polar o-phase ZrO2 (Pca2_1) doped with Mg on 3.12% of cation sites, with 1.56% of the O sites vacant for charge compensation and a further 3.12% vacant uncompensated, zero external stress, one Zr31MgO61 SQS supercell, one domain, index 1 for the long axis and 3 for the polar axis, pointing along P relative to fluorite
functional: r²SCAN+rVV10
remark: not checked against measurements
piezoelectric stress constant e31: -0.77 C m⁻²
piezoelectric stress constant e32: -1.41 C m⁻²
piezoelectric stress constant e15: 0.00 C m⁻²
piezoelectric stress constant e24: 0.97 C m⁻²